r²SCAN+D3(BJ) gives InSeS (space group Cm) a compression modulus of 35 GPa.

LDA gives the (100) facet of Y2ScGe2 (space group P4/mbm) (thickness t = 14.5 Å) a density of states N(E) averaged over approximately EF ± 0.2 eV of 0.868 states/eV per atom.

rMS-RPBEl predicts that RuNi2Cu2 (space group R-3m) has a density of states N(E) averaged over approximately EF ± 0.2 eV of 0.800 states/eV per atom.

AM05 gives an arsenic atom occupying an oxygen lattice site in zircon-type ZrSiO4 (1-in-32 replacement) a net spin magnetic moment per cell of 1 Bohr magnetons and a largest on-site spin moment of 0.366 Bohr magnetons.

r²SCAN+SOC predicts that Nb6WC2N5 (space group P1) has a density of states N(E) averaged over approximately EF ± 0.4 eV of 0.298 states/eV per atom.

PET-OMat-S (machine-learned potential) gives Ga substituting for Zn (4-fold site) in Ba2Zn3In2 (space group C2/m) (1 in 12) a substitution energy of -0.30 eV.

LDA gives a neutral H interstitial in Rb2Pt3S4 (space group Fmmm) (36-atom cell, from the pure elements) (remark: doubtful: it includes the strain energy of another functional's geometry) an E_f of 0.94 eV.

PBEsol gives PbCdSn2Se3S (space group Cm) a theoretical density of 6.773 g/cc, a ⟨dNN⟩ of 2.846 Å, a cell parameter a of 13.64 Å, a lattice parameter b of 4.152 Å, a c of 7.260 Å and an interaxial angle β in the conventional cell of 99.80 °.

PBEsol predicts that Y5Au4Al (space group P4/mmm) has a lowest zone-centre optic mode frequency (negative when imaginary) of 34.25 cm^-1.

r²SCAN+D3(BJ)-ATM predicts that Pd substituting for Al in chalcopyrite AgAlS2 (space group I-42d) (1 in 8) has a substitution energy of 4.30 eV.

PET-OMat-S (machine-learned potential) gives CoPt2Cu4 (space group Immm) an E_form of -0.03 eV per atom.

PBEsol predicts that the (10-10) surface of Zr2VFe3 (space group P63/mmc) (8.7 Å film) (remark: doubtful) has a γ_surf of 2.53 J/m².